Simulation summary

When the 119Sn Mössbauer spectrum of CuGaSnS4 [I-4] is calculated with r2SCAN meta-GGA, the chemical isomer shift of tin relative to SnO2 or CaSnO3 is 1.49 mm/s, the QS(Sn) is 0.03 mm/s, the Vzz(Sn) is -0.31 ×10²¹ V/m² and the Sn quadrupolar asymmetry parameter ηQ is 0.00.
When the 119Sn Mössbauer spectrum of CdSnCl4 [P2/m] is calculated with r2SCAN+rVV10, the chemical isomer shift of tin relative to SnO2 or CaSnO3 is 4.40 mm/s, the QS(Sn) is -0.33 mm/s, the Vzz(Sn) is 3.64 ×10²¹ V/m² and the Sn quadrupolar asymmetry parameter ηQ is 0.75.